Computed values

formula & space group & theory & ΔE$_f$ [eV per atom] \\
\hline
Cu$_{15}$Y$_2$Gd$_3$Ba$_{10}$O$_{35}$ & Pmmm & r²SCAN & -2.04 \\
Bi$_3$YO$_6$ & R$\bar{3}$ & r²SCAN & -1.86 \\
Bi2Fe2Al2O9 & Pbam & r2SCAN+U & -2.15 \\
K2NiF4-type MgK$_2$F$_4$ & - & r²SCAN & -3.40 \\